Calculated properties

[MACE-MPA-0 (machine-learned potential)] TaWMo2C4 (P3m1): lowest zone-center optical phonon frequency (negative if imaginary) = 87.93 cm-1
[DFT (PBEsol)] Ti5Ni6Al (Immm): lowest zone-center optical phonon frequency (negative if imaginary) = -45.84 cm-1
[PET-OMAD-S (machine-learned potential)] Cu2HfP2 (P-3m1): lowest zone-center optical phonon frequency (negative if imaginary) = 103.6 cm-1
[SevenNet-l3i5 (machine-learned potential)] PbPtO4 (P2/m): lowest zone-center optical phonon frequency (negative if imaginary) = 92.72 cm-1
[DFT (PBEsol)] CeCu2Si2 (I4/mmm), at 4 GPa: lowest zone-center optical phonon frequency (negative if imaginary) = 91.33 cm-1
[PET-OMAD-S (machine-learned potential)] Mg2Zn5S7 (R3m): lowest zone-center optical phonon frequency (negative if imaginary) = 32.09 cm-1
[DFT-LDA] TaPd2Ni (I4/mmm): lowest zone-center optical phonon frequency (negative if imaginary) = 141.2 cm-1
[SevenNet-0 (machine-learned potential)] Mn2Ni9Sb (P4/mmm): lowest zone-center optical phonon frequency (negative if imaginary) = 74.35 cm-1
[PET-OMat-S (machine-learned potential)] Cd2Sn2STe3 (P4mm): lowest zone-center optical phonon frequency (negative if imaginary) = -72.15 cm-1
[DFT-LDA] BaSrAg2P2 (P-3m1): lowest zone-center optical phonon frequency (negative if imaginary) = 84.19 cm-1
[SevenNet-l3i5 (machine-learned potential)] PrLi2In (Fm-3m): lowest zone-center optical phonon frequency (negative if imaginary) = 85.68 cm-1
[HISS] Cu3IrCd8 (Pm-3m): lowest zone-center optical phonon frequency (negative if imaginary) = 68.32 cm-1
[PET-OMat-S (machine-learned potential)] Ge3Si3N8 (R3): lowest zone-center optical phonon frequency (negative if imaginary) = 168.9 cm-1
[PET-MAD-S 1.6 (machine-learned potential)] Al2F3 (C2/m): lowest zone-center optical phonon frequency (negative if imaginary) = 92.81 cm-1
[PET-OMat-S (machine-learned potential)] NbTaGe (I4/mmm): lowest zone-center optical phonon frequency (negative if imaginary) = 74.99 cm-1
[DFT (PBEsol)] K5H4Cl (R-3m): lowest zone-center optical phonon frequency (negative if imaginary) = 46.84 cm-1